{"formula": "P6/mmm MgB2(10-11) on Fm-3m NiO(100), fit 2", "xc": "r2SCAN+rVV10", "shortest distance across the interface [Å]": 1.49, "interface dipole [eV]": -0.0795}
{"formula": "monolayer α-In₂Se₃ (tetrahedral In down) in contact with Au(100)", "xc": "r2SCAN+rVV10", "unrelaxed interfacial cleavage energy [J/m^2]": 0.553, "interface distance d [Å]": 2.73, "contact work function [eV]": 5.14, "vacuum level shift on adding the 2D layer [eV]": 0.613}